Simulation summary

| compound | space group | method | result |
|---|---|---|---|
| hilgardite-1A (Ca<sub>2</sub>B<sub>5</sub>O<sub>9</sub>Cl·H<sub>2</sub>O) | P1 | DFT-r2SCAN | n(H 1s) per atom summed over filled states 0.3; occupied H 1s band center relative to the valence band maximum -7.79 eV; n(B 2p) per atom summed over filled states 1.1; occupied B 2p band center relative to the valence band maximum -5.14 eV; n(O 2p) per atom summed over filled states 5.0; occupied O 2p band center relative to the valence band maximum -3.20 eV |
| Rb2Li3Br5 | C2/m | r2SCAN+rVV10 | n(Rb 4p) per atom summed over filled states 6.0; occupied Rb 4p band center relative to the valence band maximum -9.01 eV; n(Br 4p) per atom summed over filled states 5.8; occupied Br 4p band center relative to the valence band maximum -1.03 eV |